Relaxed structures from a DFT study of NbH3Cp2 adsorbed on Si-terminated NbSi2(10-12) precovered with 4.9 I per nm²

They can include metastable forms and reference structures, such as a clean host or a free molecule. Learned potentials proposed many of the starting structures, and made any amorphous part.

A slab (C10H13I10Nb37Si80), relaxed in rev-vdW-DF2 with the first 60 atoms held:
150
Lattice="14.3393 0 0 -1.4309 14.2677 0 0 0 27.5" pbc="T T F"
Si 10.837 1.617 6
Si 6.56 2.243 6.037
Si -0.275 5.184 6
Si 9.787 5.81 6.037
Si 2.952 8.751 6
Si 13.014 9.377 6.037
Si 6.179 12.318 6
Si 1.902 12.944 6.037
Si 13.782 0.504 6.487
Si 2.67 4.071 6.487
Si 5.897 7.638 6.487
Si 9.124 11.205 6.487
Nb 8.364 0.541 6.881
Si 4.105 1.081 6.863
Nb 11.592 4.108 6.881
Si 7.332 4.648 6.863
Nb 0.479 7.675 6.881
Si 10.559 8.215 6.863
Nb 3.706 11.241 6.881
Si -0.553 11.782 6.863
Nb 0.284 2.986 7.313
Nb 3.511 6.553 7.313
Nb 6.738 10.12 7.313
Nb 9.965 13.687 7.313
Nb 1.702 0.082 7.744
Nb 4.929 3.648 7.744
Nb 8.156 7.215 7.744
Nb 11.384 10.782 7.744
Si 9.119 3.031 7.763
Si 12.346 6.598 7.763
Si 1.234 10.165 7.763
Si 4.461 13.732 7.763
Si 12.238 1.901 8.138
Si 1.126 5.468 8.138
Si 4.353 9.035 8.138
Si 7.58 12.602 8.138
Si 6.803 2.023 8.588
Si 2.526 2.649 8.626
Si 10.03 5.59 8.588
Si 5.753 6.216 8.626
Si 13.257 9.157 8.588
Si 8.981 9.783 8.626
Si 2.145 12.724 8.588
Si 12.208 13.35 8.626
Si 9.748 0.911 9.076
Si 12.975 4.478 9.076
Si 1.863 8.045 9.076
Si 5.09 11.611 9.076
Nb 4.331 0.947 9.47
Si 0.071 1.487 9.451
Nb 7.558 4.514 9.47
Si 3.298 5.054 9.451
Nb 10.785 8.081 9.47
Si 6.525 8.621 9.451
Nb -0.327 11.648 9.47
Si 9.753 12.188 9.451
Nb 10.589 3.393 9.901
Nb -0.523 6.959 9.901
Nb 2.704 10.526 9.901
Nb 5.931 14.093 9.901
Nb 12.015 0.512 10.288
Si 5.098 3.428 10.33
Nb 0.902 4.07 10.285
Si 8.321 7.005 10.318
Nb 4.124 7.637 10.281
Si 11.55 10.57 10.319
Nb 7.347 11.193 10.271
Si 0.44 14.138 10.323
Si 8.228 2.288 10.731
Si 11.454 5.868 10.699
Si 0.34 9.431 10.704
Si 3.575 13 10.727
Si 12.844 3.077 11.142
Si 1.728 6.634 11.143
Si 8.154 13.725 11.109
Si 2.692 2.404 11.225
Si 5.912 5.976 11.229
Si 9.14 9.545 11.228
Si 4.949 10.224 11.161
Si 12.363 13.104 11.216
Si 8.97 4.888 11.728
Si 12.2 8.448 11.737
Si 1.092 12.009 11.733
Si 5.729 1.306 11.768
Nb 0.278 1.391 11.991
Nb 3.5 4.95 11.991
Nb 6.72 8.526 11.975
Nb 9.961 12.082 11.997
Si 10.5 1.89 12.201
Si 13.706 5.43 12.163
Si 2.603 8.988 12.174
Si 5.842 12.559 12.226
Nb 3.357 0.198 12.433
Nb 9.812 7.347 12.426
Nb 13.029 10.909 12.428
Nb 6.575 3.786 12.455
Nb 11.239 4.398 12.832
Nb 0.127 7.943 12.842
Si 12.343 0.416 12.903
Nb 7.988 0.847 12.938
Si 1.159 3.938 12.907
Si 4.364 7.444 12.892
Si 7.612 10.958 12.877
Nb 3.345 11.526 12.878
Si 4.215 2.754 13.094
Si 7.466 6.348 13.066
Si 10.675 9.88 13.094
Si -0.453 13.446 13.084
Si 8.908 3.168 13.516
Si 12.147 6.695 13.5
Si 1.012 10.249 13.479
Si 8.659 13.764 13.464
Si 4.288 13.831 13.618
Si 13.256 2.939 13.725
Si 2.07 6.39 13.731
Si 5.165 9.801 13.715
H 6.974 12.235 14.94
H 7.978 0.931 14.96
I 3 1.483 15.045
I 6.348 5.246 15.071
I 9.622 8.647 15.128
I 12.752 12.218 15.112
H 4.558 14.068 15.368
I 10.209 4.146 15.549
I 13.393 7.587 15.562
I 2.159 11.21 15.584
H 5.522 2.586 15.861
C 6.833 12.464 15.993
I 5.57 8.88 16.129
I 13.607 2.233 16.188
I 2.5 5.686 16.166
H 4.753 11.718 16.334
H 8.882 1.045 16.394
H 8.799 13.353 16.613
Nb 7.345 0.278 16.654
C 5.65 12.176 16.733
C 5.978 2.223 16.777
H 7.921 3.32 16.834
C 7.786 13.051 16.868
C 7.243 2.603 17.284
H 4.446 0.774 17.551
C 5.413 1.256 17.663
C 5.861 12.6 18.062
C 7.171 13.164 18.146
C 7.483 1.859 18.47
C 6.337 1.055 18.719
H 5.149 12.498 18.877
H 7.634 13.582 19.037
H 8.376 1.922 19.086
H 6.197 0.395 19.569
